r2SCAN+U run on BiCr2WO8 (bismuth chromium tungsten oxide) (space group Cmmm, No. 65) finished: mean Bader atomic volume of bismuth = 14.4 Å^3, mean Bader atomic volume of chromium = 8.0 Å^3, mean Bader atomic volume of tungsten = 8.6 Å^3, mean Bader atomic volume of oxygen = 12.3 Å^3
r2SCAN run on Ag8VS6 (space group Pmn21) finished: mean Bader atomic volume of silver = 19.0 Å^3, mean Bader atomic volume of vanadium = 10.4 Å^3, mean Bader atomic volume of sulfur = 23.0 Å^3
r2SCAN+rVV10 run on K4Na2SbAs (space group P-6m2) finished: mean Bader atomic volume of potassium = 25.5 Å^3, mean Bader atomic volume of sodium = 13.9 Å^3, mean Bader atomic volume of antimony = 76.2 Å^3, mean Bader atomic volume of arsenic = 68.2 Å^3
r2SCAN run on intermetallic PrMgSn (space group I4/mmm, No. 139) finished: mean Bader atomic volume of praseodymium = 24.9 Å^3, mean Bader atomic volume of magnesium = 12.1 Å^3, mean Bader atomic volume of tin = 46.6 Å^3
r2SCAN+rVV10 run on CH5NaO6P2 (space group P2_1/c, No. 14) finished: mean Bader atomic volume of sodium = 8.1 Å^3, mean Bader atomic volume of hydrogen = 3.1 Å^3, mean Bader atomic volume of carbon = 12.9 Å^3, mean Bader atomic volume of phosphorus = 3.4 Å^3, mean Bader atomic volume of oxygen = 17.3 Å^3
r2SCAN+rVV10 run on CsAg3Cl4 (cesium silver chloride) (space group Cmmm, No. 65) finished: mean Bader atomic volume of cesium = 33.5 Å^3, mean Bader atomic volume of silver = 25.1 Å^3, mean Bader atomic volume of chlorine = 29.2 Å^3
r2SCAN run on Sc6CAs2 (space group P21/c) finished: mean Bader atomic volume of scandium = 15.5 Å^3, mean Bader atomic volume of carbon = 18.6 Å^3, mean Bader atomic volume of arsenic = 31.9 Å^3
r2SCAN run on Zn2SnGeAs4 (space group I-4, No. 82) finished: mean Bader atomic volume of zinc = 16.1 Å^3, mean Bader atomic volume of tin = 24.5 Å^3, mean Bader atomic volume of germanium = 19.5 Å^3, mean Bader atomic volume of arsenic = 28.7 Å^3
r2SCAN run on Y3Au4 (space group R-3) finished: mean Bader atomic volume of yttrium = 15.1 Å^3, mean Bader atomic volume of gold = 27.8 Å^3
r2SCAN run on intermetallic V6IrAl (space group Amm2, No. 38) finished: mean Bader atomic volume of vanadium = 11.9 Å^3, mean Bader atomic volume of iridium = 23.5 Å^3, mean Bader atomic volume of aluminum = 12.4 Å^3
r2SCAN+rVV10 run on Rb3CaSn2Br9 (space group P-3m1) finished: mean Bader atomic volume of rubidium = 34.9 Å^3, mean Bader atomic volume of calcium = 13.1 Å^3, mean Bader atomic volume of tin = 21.7 Å^3, mean Bader atomic volume of bromine = 44.1 Å^3
r2SCAN run on intermetallic Ta4VMo (space group P4/mmm, No. 123) finished: mean Bader atomic volume of tantalum = 17.8 Å^3, mean Bader atomic volume of vanadium = 12.7 Å^3, mean Bader atomic volume of molybdenum = 17.9 Å^3
r2SCAN+rVV10 run on CsAuAmSe3 (cesium gold americium selenide) (space group Cmcm, No. 63) finished: mean Bader atomic volume of cesium = 36.4 Å^3, mean Bader atomic volume of gold = 24.0 Å^3, mean Bader atomic volume of americium = 19.8 Å^3, mean Bader atomic volume of selenium = 32.7 Å^3
r2SCAN run on Mn3IrGe (space group P213) finished: mean Bader atomic volume of manganese = 12.6 Å^3, mean Bader atomic volume of iridium = 20.8 Å^3, mean Bader atomic volume of germanium = 14.6 Å^3
r2SCAN run on Cd4Be3Si3O12S (space group P-43n, No. 218) finished: mean Bader atomic volume of cadmium = 17.7 Å^3, mean Bader atomic volume of beryllium = 1.4 Å^3, mean Bader atomic volume of silicon = 2.8 Å^3, mean Bader atomic volume of oxygen = 15.7 Å^3, mean Bader atomic volume of sulfur = 31.3 Å^3
r2SCAN run on intermetallic YPt2Zn4 (space group P4_2/mnm, No. 136) finished: mean Bader atomic volume of yttrium = 15.2 Å^3, mean Bader atomic volume of platinum = 24.6 Å^3, mean Bader atomic volume of zinc = 13.2 Å^3
r2SCAN run on CaScNi2Ge2 (space group P-3m1) finished: mean Bader atomic volume of calcium = 14.2 Å^3, mean Bader atomic volume of scandium = 10.1 Å^3, mean Bader atomic volume of nickel = 17.2 Å^3, mean Bader atomic volume of germanium = 22.9 Å^3
r2SCAN run on β-ZnP2O6 finished: mean Bader atomic volume of zinc = 10.4 Å^3, mean Bader atomic volume of phosphorus = 2.9 Å^3, mean Bader atomic volume of oxygen = 17.0 Å^3
r2SCAN+rVV10 run on CsAmS2 (space group R-3m) finished: mean Bader atomic volume of cesium = 36.4 Å^3, mean Bader atomic volume of americium = 20.6 Å^3, mean Bader atomic volume of sulfur = 31.6 Å^3
r2SCAN run on Bi3O5 (bismuth oxide) (space group P-1, No. 2) finished: mean Bader atomic volume of bismuth = 19.2 Å^3, mean Bader atomic volume of oxygen = 15.3 Å^3
r2SCAN run on TlCu2O2(SeO4)2 (space group C2/m) finished: mean Bader atomic volume of thallium = 29.5 Å^3, mean Bader atomic volume of copper = 8.3 Å^3, mean Bader atomic volume of selenium = 8.6 Å^3, mean Bader atomic volume of oxygen = 15.7 Å^3
r2SCAN run on intermetallic Pd2Cu2AgAu2 (space group C2/m, No. 12) finished: mean Bader atomic volume of palladium = 15.8 Å^3, mean Bader atomic volume of copper = 11.3 Å^3, mean Bader atomic volume of silver = 15.1 Å^3, mean Bader atomic volume of gold = 18.0 Å^3
r2SCAN run on Zr4Ni2N (zirconium nickel nitride) (space group Fd-3m, No. 227) finished: mean Bader atomic volume of zirconium = 14.9 Å^3, mean Bader atomic volume of nickel = 20.8 Å^3, mean Bader atomic volume of nitrogen = 11.9 Å^3
r2SCAN run on Zr2Pt3Si4 (zirconium platinum silicide) (space group Cmce, No. 64) finished: mean Bader atomic volume of zirconium = 14.2 Å^3, mean Bader atomic volume of platinum = 20.9 Å^3, mean Bader atomic volume of silicon = 12.4 Å^3
r2SCAN run on intermetallic Fe3Co (space group Pmma, No. 51) finished: mean Bader atomic volume of iron = 11.4 Å^3, mean Bader atomic volume of cobalt = 11.8 Å^3
r2SCAN run on intermetallic La4Ni2Cu (space group Cc, No. 9) finished: mean Bader atomic volume of lanthanum = 26.1 Å^3, mean Bader atomic volume of nickel = 24.6 Å^3, mean Bader atomic volume of copper = 25.6 Å^3
r2SCAN run on Cu3SbS2 (space group C2/m, No. 12) finished: mean Bader atomic volume of copper = 13.6 Å^3, mean Bader atomic volume of antimony = 26.1 Å^3, mean Bader atomic volume of sulfur = 22.3 Å^3
r2SCAN+rVV10 run on BiSbF8 (space group P21/m) finished: mean Bader atomic volume of bismuth = 16.0 Å^3, mean Bader atomic volume of antimony = 8.2 Å^3, mean Bader atomic volume of fluorine = 14.8 Å^3
r2SCAN+U run on Ba4Y2Cu5PdO14 (space group Fmmm, No. 69) finished: mean Bader atomic volume of barium = 22.0 Å^3, mean Bader atomic volume of yttrium = 11.9 Å^3, mean Bader atomic volume of copper = 10.0 Å^3, mean Bader atomic volume of palladium = 17.5 Å^3, mean Bader atomic volume of oxygen = 12.3 Å^3
r2SCAN run on MgRuCuZn (space group Pmmm) finished: mean Bader atomic volume of magnesium = 5.0 Å^3, mean Bader atomic volume of ruthenium = 20.8 Å^3, mean Bader atomic volume of copper = 15.4 Å^3, mean Bader atomic volume of zinc = 13.5 Å^3
r2SCAN run on Rb2K5Au5O2 (rubidium potassium gold oxide) (space group Immm, No. 71) finished: mean Bader atomic volume of rubidium = 26.9 Å^3, mean Bader atomic volume of potassium = 21.5 Å^3, mean Bader atomic volume of gold = 41.7 Å^3, mean Bader atomic volume of oxygen = 16.5 Å^3
r2SCAN run on Sr2SnO4 (strontium tin oxide) (space group Pbam, No. 55) finished: mean Bader atomic volume of strontium = 16.4 Å^3, mean Bader atomic volume of tin = 10.9 Å^3, mean Bader atomic volume of oxygen = 15.0 Å^3